two-atom system of uncharged H and Cd in free space, best candidate found for the electronic ground state by scalar-relativistic r²SCAN -> HOMO energy at 0.25 Å -3.17 eV, HOMO energy at 0.3 Å -3.21 eV, HOMO energy at 0.35 Å -3.24 eV, HOMO energy at 0.4 Å -3.27 eV, HOMO energy at 0.45 Å -3.28 eV, HOMO energy at 0.5 Å -3.29 eV
two-atom system of uncharged Na and Ag in free space, best candidate found for the electronic ground state by scalar-relativistic r²SCAN -> HOMO energy at 1.8 Å -4.33 eV, HOMO energy at 2 Å -4.27 eV, HOMO energy at 2.2 Å -4.19 eV
two-atom system of uncharged Na and Cu in free space, best candidate found for the electronic ground state by scalar-relativistic r²SCAN -> HOMO energy at 1 Å -3.46 eV, HOMO energy at 1.1 Å -3.56 eV, HOMO energy at 1.2 Å -3.71 eV, HOMO energy at 1.3 Å -3.86 eV, HOMO energy at 1.4 Å -4.01 eV, HOMO energy at 1.5 Å -4.15 eV
two-atom system of uncharged Sc and Nb in free space, best candidate found for the electronic ground state by scalar-relativistic r²SCAN -> HOMO energy at 0.6 Å -4.75 eV, HOMO energy at 0.7 Å -4.53 eV, HOMO energy at 0.8 Å -5.89 eV, HOMO energy at 0.9 Å -5.29 eV, HOMO energy at 1 Å -4.44 eV, HOMO energy at 1.1 Å -4.08 eV
two-atom system of uncharged He and Sr in free space, best candidate found for the electronic ground state by scalar-relativistic r²SCAN -> HOMO energy at 2.2 Å -3.27 eV, HOMO energy at 2.4 Å -3.30 eV, HOMO energy at 2.6 Å -3.34 eV, HOMO energy at 2.8 Å -3.38 eV, HOMO energy at 3 Å -3.42 eV, HOMO energy at 3.25 Å -3.46 eV
two-atom system of uncharged Si and Rb in free space, best candidate found for the electronic ground state by scalar-relativistic r²SCAN -> HOMO energy at 0.2 Å -1.25 eV, HOMO energy at 0.25 Å -4.51 eV, HOMO energy at 0.3 Å -4.24 eV, HOMO energy at 0.35 Å -4.11 eV, HOMO energy at 0.4 Å -4.16 eV, HOMO energy at 0.45 Å -3.70 eV
two-atom system of uncharged Mn and Zn in free space, best candidate found for the electronic ground state by scalar-relativistic r²SCAN -> HOMO energy at 0.6 Å -4.32 eV, HOMO energy at 0.7 Å -4.44 eV, HOMO energy at 0.8 Å -4.57 eV, HOMO energy at 0.9 Å -4.39 eV, HOMO energy at 1 Å -3.56 eV, HOMO energy at 1.1 Å -3.95 eV
two-atom system of uncharged B and Hf in free space, best candidate found for the electronic ground state by scalar-relativistic r²SCAN -> HOMO energy at 1 Å -3.62 eV, HOMO energy at 1.1 Å -3.69 eV, HOMO energy at 1.2 Å -3.57 eV, HOMO energy at 1.3 Å -3.69 eV, HOMO energy at 1.4 Å -3.70 eV, HOMO energy at 1.5 Å -4.07 eV